- calcium silicon nitride (CaSiN2) (space group I-42d, no. 122): HSE06 hybrid DFT computed energy gap 5.42 eV; vs lab value: CaSiN2 (orthorhombic, Pbca): optical gap 4.16 eV (powder, diffuse reflection spectrum)
- Li4TeO4 (space group Cm, no. 8): r2SCAN meta-GGA computed energy gap 2.53 eV